Computed values

formula & space group & method & result \\
\hline
TaVRh & Amm2, No. 38 & DFT (r2SCAN) & mean Bader basin volume (Ta) 16.1 Å³; mean Bader basin volume (V) 11.1 Å³; mean Bader basin volume (Rh) 17.9 Å³ \\
KNa2BS3 & Pmmn, No. 59 & r²SCAN+rVV10 & mean Bader basin volume (K) 24.7 Å³; mean Bader basin volume (Na) 9.5 Å³; mean Bader basin volume (B) 4.9 Å³; mean Bader basin volume (S) 39.1 Å³ \\
ZrSe2S & P21/m & r²SCAN+rVV10 & mean Bader basin volume (Zr) 12.7 Å³; mean Bader basin volume (Se) 27.4 Å³; mean Bader basin volume (S) 23.5 Å³ \\
CeRh4B4 & P42/nmc, No. 137 & DFT (r2SCAN) & mean Bader basin volume (Ce) 16.9 Å³; mean Bader basin volume (Rh) 14.6 Å³; mean Bader basin volume (B) 7.8 Å³ \\
Li2BiInSe4 & P2/m, No. 10 & DFT (r2SCAN) & mean Bader basin volume (Li) 4.1 Å³; mean Bader basin volume (Bi) 22.5 Å³; mean Bader basin volume (In) 17.0 Å³; mean Bader basin volume (Se) 34.1 Å³ \\
MnP4O12 & C2/c, No. 15 & r²SCAN+U & mean Bader basin volume (Mn) 6.6 Å³; mean Bader basin volume (P) 2.9 Å³; mean Bader basin volume (O) 15.1 Å³ \\
KCaNiCl6 & C2 & r²SCAN+U+rVV10 & mean Bader basin volume (K) 21.8 Å³; mean Bader basin volume (Ca) 13.1 Å³; mean Bader basin volume (Ni) 9.3 Å³; mean Bader basin volume (Cl) 32.4 Å³ \\
rock-salt LaS & Fm-3m & r²SCAN+rVV10 & mean Bader basin volume (La) 22.6 Å³; mean Bader basin volume (S) 27.9 Å³ \\
Ba6In2O & Fm-3m, No. 225 & DFT (r2SCAN) & mean Bader basin volume (Ba) 34.1 Å³; mean Bader basin volume (In) 63.5 Å³; mean Bader basin volume (O) 15.7 Å³ \\
Y3Ga8Al3 & Immm, No. 71 & DFT (r2SCAN) & mean Bader basin volume (Y) 16.5 Å³; mean Bader basin volume (Ga) 20.9 Å³; mean Bader basin volume (Al) 15.0 Å³ \\
YAu4Zn2Al & R-3m & DFT (r2SCAN) & mean Bader basin volume (Y) 15.3 Å³; mean Bader basin volume (Au) 24.1 Å³; mean Bader basin volume (Zn) 13.2 Å³; mean Bader basin volume (Al) 6.5 Å³ \\
Rb4BiH & Cmcm, No. 63 & r²SCAN+rVV10 & mean Bader basin volume (Rb) 33.8 Å³; mean Bader basin volume (Bi) 83.5 Å³; mean Bader basin volume (H) 17.8 Å³ \\
C9H10BrIO & P-1, No. 2 & r²SCAN+rVV10 & mean Bader basin volume (C) 10.4 Å³; mean Bader basin volume (H) 6.9 Å³; mean Bader basin volume (O) 14.1 Å³; mean Bader basin volume (I) 30.2 Å³; mean Bader basin volume (Br) 39.9 Å³ \\
ErIrGe2 & Immm, No. 71 & DFT (r2SCAN) & mean Bader basin volume (Er) 15.6 Å³; mean Bader basin volume (Ir) 22.7 Å³; mean Bader basin volume (Ge) 18.1 Å³ \\
NiTiMoO6 & P42nm & r²SCAN+U & mean Bader basin volume (Ni) 8.6 Å³; mean Bader basin volume (Ti) 6.8 Å³; mean Bader basin volume (Mo) 8.3 Å³; mean Bader basin volume (O) 12.0 Å³ \\
Ba3In2Sn2 & Immm, No. 71 & DFT (r2SCAN) & mean Bader basin volume (Ba) 33.0 Å³; mean Bader basin volume (In) 35.6 Å³; mean Bader basin volume (Sn) 49.6 Å³ \\